Simulation summary

With r²SCAN+rVV10, we obtain for the S_O defect near the amorphous HfO2/1L WS2 interface (within a-HfO2, 6.0 Å beyond interface 1, first shell of 3 Hf) (remark: one site in one model; shallow levels aren't counted) a thermodynamically stable charge state for a Fermi energy at the VBM of single-layer WS2 of 2 e and a stable charge state with the Fermi level at the conduction band minimum of monolayer WS2 of 0.00 e.